Computed values

1. aq. reaction producing SiH$_3$(OH) + Si(OH)$_4$ from H$_2$O + Si(OH)$_3$(SiH$_2$OH), undissociated molecules at 1 mol/L in pure water, no explicit solvent: ωB97M-V/SMD//B3LYP-D4 (remark: checked against only a few measurements) Gibbs energy of reaction at 25 °C -138.9 kJ/mol, electronic energy of reaction -123.9 kJ/mol
2. aqueous-phase reaction between H$_3$PO$_4$ and SiF$_2$(OH)$_2$ giving SiF$_2$(OH)(OP(O)(OH)$_2$) and H$_2$O, undissociated molecules at 1 mol/L in pure water, no explicit solvent: ωB97M-V/C-PCM//B3LYP-D4 (remark: checked against only a few measurements) Gibbs energy of reaction at 25 °C 22.7 kJ/mol
3. aq. reaction producing SiF(SiH$_3$)$_3$ + H$_2$ from HF + SiH(SiH$_3$)$_3$, undissociated molecules at 1 mol/L in pure water, no explicit solvent: ωB97M-V/SMD//B3LYP-D4 (remark: checked against only a few measurements; the continuum hydrates HF too weakly) Gibbs energy of reaction at 25 °C -65.8 kJ/mol, electronic energy of reaction -60.6 kJ/mol
4. aq. reaction producing SiF(OH)(GeH$_3$)$_2$ + H$_2$ from SiHF(GeH$_3$)$_2$ + H$_2$O, undissociated molecules at 1 mol/L in pure water, no explicit solvent: ωB97M-V/SMD//B3LYP-D4 (remark: checked against only a few measurements) Gibbs energy of reaction at 25 °C -77.1 kJ/mol, electronic energy of reaction -64.9 kJ/mol
5. reaction CH$_3$COOH + Si(OH)$_3$(OSiH$_3$) → Si(OH)$_3$(OC(O)(CH$_3$)) + SiH$_3$(OH) in aqueous solution, undissociated molecules at 1 mol/L in pure water, no explicit solvent: LC-ωPBE-D3(BJ)/SMD//B3LYP-D4 (remark: checked against only a few measurements) Gibbs energy of reaction at 25 °C 30.6 kJ/mol
6. aq. reaction producing SiH$_3$(NH$_2$) + Si(OH)(OSiH$_3$)$_3$ from H$_2$O + Si(OSiH$_3$)$_3$(NHSiH$_3$), undissociated molecules at 1 mol/L in pure water, no explicit solvent: LC-ωPBE-D3(BJ)/SMD//B3LYP-D4 (remark: checked against only a few measurements) Gibbs energy of reaction at 25 °C -28.9 kJ/mol
7. aq. reaction producing SiH$_3$(CH$_3$) + SiF$_2$(OH)$_2$ from HF + SiF(OH)$_2$(CH$_2$SiH$_3$), undissociated molecules at 1 mol/L in pure water, no explicit solvent: ωB97M-V/C-PCM//B3LYP-D4 (remark: checked against only a few measurements) Gibbs energy of reaction at 25 °C -123.0 kJ/mol
8. aq. reaction producing CH$_3$(NH$_2$) + Si(OH)(NH$_2$)$_3$ from Si(NH$_2$)$_3$(NHCH$_3$) + H$_2$O, undissociated molecules at 1 mol/L in pure water, no explicit solvent: r²SCAN-D4/SMD//B3LYP-D4 (remark: checked against only a few measurements) Gibbs energy of reaction at 25 °C -59.4 kJ/mol